Y₄Sb₂S₃ (space group P4̄3m, no. 215); LAK (remark: doubtful: the gap is so narrow that the bands may be inverted); mean electron mass 0.13 electron masses
Sc3InAlN5 (space group R3m); DFT (PBE); mean electron mass 0.48 electron masses